Computed values

Calculations on atomic Cl adsorbed on fluorinated α-Al2O3(0001), with 5.1 terminal F and 5.1 bridging F per nm² (coverage 0.73 per nm²) with r²SCAN+rVV10 yield a net Bader charge of the adsorbate of -0.12 e, a VL shift upon adsorption of -0.41 eV and an absolute net spin population of the adsorbate from Hirshfeld analysis of 0.76 μB.
With LDA, we obtain for zinc blende AlN co-doped with 33.3% Zn and 16.7% V on the cation sites (stress-free, one quasi-random Al24Zn16V8N48 cell) (remark: not checked against measurements) an a of 4.407 Å.
Calculations on an interstitial O2 molecule in amorphous In-Ga-Zn oxide (In:Ga:Zn = 1:2:1) (charge -1, as a superoxide ion, with O bonded to Zn at 2.04 Å, and O bonded to Zn at 2.15 Å) with r²SCAN (remark: a learned potential made the glass) yield an interatomic distance in the O–O bond of 1.328 Å, a highest harmonic wavenumber of the defect with the host atoms frozen of 1180 cm⁻¹ and an average partial charge of that oxygen from Bader analysis of -0.40 e.
With transition-state theory on optB88-vdW//r²SCAN+rVV10, we obtain for the reaction AlCl3 → AlCl2* + Cl* at a full inhibitor layer of (dimethylamino)trimethylsilane (bound by SiMe3(NMe2) → SiC5H14N* + ½ H2; 1.9 per nm²), less one molecule per cell, on bare Ru(0001) (1.57 nm² cell, gas at 10 Pa) (remark: not checked against measurements; an unconfirmed saddle; the product can fall back, so it assumes a further step that takes 1 s; with estimated vibrations) a log10(net TOF / s⁻¹) at 150 °C, without competing reactions of 1.8, a log10(net TOF / s⁻¹) at 250 °C, without competing reactions of 1.6 and a log10(net TOF / s⁻¹) at 350 °C, without competing reactions of 1.4.